Computed values

## Rb3TlTe2O8 [P-3m1, trigonal]
r2SCAN with spin–orbit coupling results
r2SCAN gap with the coupling: 2.69 eV